r2SCAN+rVV10 shifted to the HSE06 gap run on SnK2Te3 in Cmce, #64 finished: na(589 nm) = 3.86, refractive index at 589 nm for light polarized along b = 3.61, refractive index n in the crystallographic c direction at λ = 589 nm = 3.64
r2SCAN shifted to the HSE06 gap run on FrCaCO3F in P-62m, #189 finished: ordinary-ray index of refraction at a wavelength of 589 nm = 1.67, refractive index n in the crystallographic c direction at λ = 589 nm = 1.56